According to PBEsol, Mn4Co4CN in P4/mmm (pressure: 1.5 GPa) (remark: doubtful) has a N(EF) of 1.190 states/eV per atom and a DOS spin polarization near EF of -22.17 %.

At the r2SCAN level, B2 ScCd in Pm-3m shows a compression modulus of 73 GPa.